DFT results

Crystal	Symmetry	Case	experimental value	Functional	Theoretical band gap [eV]
tetragonal perovskite barium titanate	-	-	band gap 3.1 eV (bulk)	DFT (PBEsol)	1.76
AlIn₃O₆	Cm	on the lattice of AlGa3O6	-	DFT (PBEsol)	0.91
ScLuF₆	P2/m	-	-	PBE0	8.67
LaAlP₂	P3m1	-	-	HSE06 hybrid DFT	1.20
VMoS₄	P6̄m2	-	-	r2SCAN meta-GGA	0.00
Li₂SnMoO₆	R3	-	-	HSE06 hybrid DFT	3.54
RbAuSe	Cmcm	+2.4% biaxial strain in the (100) plane, other dimensions held	-	HSE06@PBE	2.58
CdNiPCl	I4̄m2	-	-	r2SCAN meta-GGA	0.00
SiS2-type beryllium iodide	-	-	-	PBE0@PBE	5.51
Fe₂BiCl	-	two-dimensional crystal	-	HSE06 hybrid DFT	0.00
KBiTe2	R-3m	on the lattice of TlBiTe2	-	HSE06@PBE	1.52
KLiTe	P4/nmm	+3% biaxial strain in the (001) plane	-	r²SCAN+D3(BJ)	3.16